Calculated properties

Crystal	Symmetry	System	Method	Remark	Result
gaseous ReO2F3⁻	-	doublet, anion of: trifluorodioxorhenium	ωB97X-D3(BJ)	-	Hirshfeld spin on each F 0.05
cubic BaNbO₃	-	r2SCAN structure	r2SCAN + Boltzmann transport with a constant relaxation time	this method missed its lab check on Hall coefficients for a constant mean free path	ordinary Hall effect (OHE) coefficient at 295 K (weak field, negative for electrons) -3.19 ×10⁻¹⁰ m³/C
gaseous CMe4	-	name: neopentane	B2GP-PLYP-D3(BJ)//ωB97X-D3(BJ)	-	ionization energy without geometry relaxation 11.18 eV; adiabatic ionization energy 9.93 eV
an isolated pair of neutral Mo and In atoms	-	lowest electronic state found, classical scattering by the repulsive part of the potential, by centre-of-mass energy	scalar-relativistic PBE0	not checked against measurements	diffusion cross-section Q⁽¹⁾ at E = 100 eV 5.26 Å²; diffusion cross-section Q⁽¹⁾ at E = 300 eV 3.28 Å²; diffusion cross-section Q⁽¹⁾ at E = 1000 eV 1.85 Å²; diffusion cross-section Q⁽¹⁾ at E = 3000 eV 1.01 Å²
Pt single atom on free-standing 1H-phase MoS₂ monolayer with one Nb dopant occupying one Mo site	-	where it lands	r2SCAN+rVV10	this method missed its lab check	distance from the sheet's mid-plane 2.75 angstrom
hexagonal La₂O₃	-	N(O)-V(La) associate, charge +1, spin 1/2, on the O site with 4 La at a mean 2.39 Å, about C1 symmetry	DD-PBE0 on HSE06 geometries	-	sum of La atomic spin populations 0.02 electrons; sum of N atomic spin populations 0.66 electrons; sum of O atomic spin populations 0.32 electrons
a-SiO₂-coated a-InGaZnO₄ (model structure 2)	-	O atom (bonded to 1 H at 0.97 Å and 2 Ga at 1.95 Å; bonded to the added H; 4.1 Å into the amorphous InGaZnO4 from the interface) at N on O's site with added H (charge +4; spin moment 2 μB; 2.6 Å into the amorphous InGaZnO4 from the interface) in a stack	HSE06 ΔSCF	atoms' shifts narrowly missed their lab check; one small model of the interface; the mean of any spin-split line; includes a wider rearrangement of the stack	O 1s binding energy shift with respect to the same atom without the defect 2.78 eV
amorphous Al₂O₃ surface at a coverage of 7.2 F atoms per nm²	-	C atom (bonded to 3 H and Al; one of 2 alike) of intact adsorbed AlMe3, coverage 0.90 per nm²	PBEsol ΔSCF on r2SCAN+rVV10 geometries	not checked against measurements; one small patch, and a learned potential made the glass; the surface is metastable, as it has a lower form; partly dissociated, with a bond stretched by over 18%; at best metastable, as a reacted form is lower; a bond of the surface opens	C 1s photoelectron binding-energy shift ΔE_b, taking C bonded to 3 H and Al in gaseous (CH3)3Al as zero 0.28 eV
RuSi (ruthenium silicide)	No. 221	boron interstitial migration, at the highest saddle for diffusion in three dimensions, B next to 3 Si and 2 Ru	r2SCAN	-	QTAIM atomic charge q(B) -0.71 e; boron atomic volume V from Bader partitioning 8.1 Å³
amorphous SiO₂ with 4.1 OH per 100 Å² of surface	-	reaction [C5H9O2]* + MoCl5 → Cl* + [C5H9O2]MoCl4 at a full inhibitor layer of pivalic acid (bound by tBuCOOH + OH* → C5H9O2* + H2O; 2.8 per nm²), 1.45 nm² cell	optB88-vdW//r2SCAN+rVV10	not checked against measurements; an unconfirmed saddle; one patch of a glass that a learned potential made; the slab has a lower form	energy of the transition state with respect to the separated reactants -0.12 eV; activation barrier relative to the adsorbed state 1.00 eV
ilmenite-type AgNbO3	-	stress-free	LDA	not checked against measurements; the ilmenite-type cell's phonons weren't tested	E − E_perovskite 15.2 meV per formula unit
bare Ru(0001) slab	-	HfCl4 adsorbed on a full inhibitor layer of 1,2,4-triazole (bound by triazole → C2H3N3*; 3.8 per nm²), 1.57 nm² cell	r2SCAN+rVV10	-	d_min(Cl_molecule–Ru_surface) 2.45 angstrom; minimum interatomic distance between Hf of the adsorbed molecule and N of the inhibitor layer 2.20 angstrom; elevation of the precursor's Hf above the highest non-hydrogen atom of the undisturbed layer 1.0 angstrom; adsorbate net charge from Bader analysis -0.13 e
a free-standing (001) film of 6 cation layers cut from polar orthorhombic (Pca21) ZrO2	-	polar axis c, with 1 HCl taken up on each face per 27 Å² cell, faces named by its polarization as cut	r2SCAN+rVV10	not checked against measurements; the film left that phase as it relaxed, and what it became depends on the search	layer-resolved ECoN, cation layer 1 from the positive (P+) polar surface 5.4; layer-resolved ECoN, cation layer 2 from the positive (P+) polar surface 6.4; layer-resolved ECoN, cation layer 3 from the positive (P+) polar surface 6.3; layer-resolved ECoN, cation layer 4 from the positive (P+) polar surface 6.3; layer-resolved ECoN, cation layer 5 from the positive (P+) polar surface 6.4; layer-resolved ECoN, cation layer 6 from the positive (P+) polar surface 5.7
thermal ALD of Rh on Rh(111) from Rh(EtCp)(CO)2, then H2O	-	doses: 10 Pa for 2 s then 100 Pa for 10 s, with 5 s purges	a mean-field microkinetic model on RPBE//rev-vdW-DF2 (worse than guessing on published processes)	this model missed its lab check; the model has no sink for the precursor's carbon, so any that stays limits growth; unlimited, CVD-like growth from an endless supply of gas, with solid C favoured	net Rh atom uptake per ALD cycle at 200 °C 15 atoms/nm²; net Rh atom uptake per ALD cycle at 300 °C 120 atoms/nm²; net Rh atom uptake per ALD cycle at 400 °C 320 atoms/nm²
PdIn	Pm-3m	-	TASK	not checked against measurements	ρλ at constant λ 9.02 ×10⁻¹⁶ Ω m²
gas-phase dissociative ionization e⁻ + MoO(OEt) → Mo(OEt) + O⁺ + 2 e⁻	-	-	r2SCAN-D4//ωB97X-D3(BJ)	not checked against measurements	thermochemical reaction threshold ΔE(0 K) 20.48 eV